DFT results

Within LAK on r2SCAN geometries, an O atom (bonded to 1 Ga and 2 Zn; 1.67 Å from the defect) at interstitial H (charge -1; as a hydroxyl; nearest metals Zn at 2.4 Å, Ga at 2.5 Å, Ga at 2.7 Å, Zn at 2.9 Å and Zn at 2.9 Å) in amorphous InGaZnO4 (remark: such values missed their lab check; a learned potential made the glass; it may ionize in a larger cell; metals trap two of the electrons, and in HSE06 such forms are almost never as stable as charge +1) is found to have a ¹⁷O quadrupole coupling C_Q (eQV_zz/h) of 3.84 MHz.
the gas-phase dissociative ionization e⁻ + IrMe3 → IrMe2⁺ + CH3 + 2 e⁻ was studied in r2SCAN-D4//ωB97X-D3(BJ) (remark: not checked against measurements; includes a large, rough spin-orbit shift), where its thermochemical threshold at 0 K equals 10.44 eV.